Simulation summary

Crystal & Case & Functional & Remark & Result \\
\hline
the reaction BBB* → B2* + B* on Al-terminated Al3Ti(110) & - & r2SCAN+rVV10//rev-vdW-DF2 & not checked against measurements; the surface itself rearranges & reaction energy (each species adsorbed separately) 0.76 eV \\
bare (0001) face of ruthenium & reaction Hf(NEtMe)4 → Hf(NEtMe)3* + NEtMe* (Hf(NEtMe)4 = tetrakis(ethylmethylamido)hafnium) at a full inhibitor layer of acetylacetone (enol) (bound by Hacac → C5H7O2* + ½ H2; 2.5 per nm²), less one molecule per cell,, 1.57 nm² cell & optB88-vdW//r2SCAN+rVV10 & not checked against measurements; other bonds change too & reaction energy (from the separated reactants to the adsorbed products) -0.67 eV \\
native cobalt oxide, modelled as wurtzite CoO(0001) with 5.7 bridging OH/nm² & reaction O-H* + Ru(EtCp)2 → O-Ru(EtCp)* + EtCpH (Ru(EtCp)2 = bis(ethylcyclopentadienyl)ruthenium) at a full inhibitor layer of acetylacetone (enol) (bound by Hacac + OH* → C5H7O2* + H2O; 2.8 per nm²), 1.40 nm² cell & optB88-vdW//r2SCAN+rVV10 & not checked against measurements; other bonds change too; this method nearly closes the oxide's gap & reaction energy (from the separated reactants to the adsorbed products) 2.32 eV; reaction energy (from the separated reactants to the separated products) 2.09 eV \\
bare Cu(111) & reaction Hf(NMe2)4 → C8H23HfN4* + H* (by C-H scission; Hf(NMe2)4 = tetrakis(dimethylamido)hafnium) at a full inhibitor layer of butanethiol (bound by BuSH → C4H9S* + ½ H2; 6.1 per nm²), less one molecule per cell,, 1.48 nm² cell & rev-vdW-DF2//r2SCAN+rVV10 & not checked against measurements; a product has no bond to the surface, and might desorb & reaction energy (from the separated reactants to the adsorbed products) 0.85 eV \\